* KAcTc₂O₆ in Fm3̄m, cubic: r2SCAN+rVV10 density 7.42 g/cm³, cohesive energy 5.89 eV/atom
* AuCu3-type lanthanum tristannide: PBE net moment 0.00 μB/atom